Simulation summary

When substitutional Ge_(1−x)In_x (Fd-3m, x = 3.12%, [In] = 1.4×10²¹ cm⁻³) (periodic neutral impurities, r2SCAN lattice of the undoped host, spin-orbit coupling neglected, conduction band minimum taken at the L point) is calculated with r²SCAN (remark: not checked against measurements), the energy difference between the valence band edge and the Fermi level (E$_{v}$ − E$_{F}$) is 0.467 eV and the E$_{CBM}$ − E$_{F}$ is 0.817 eV.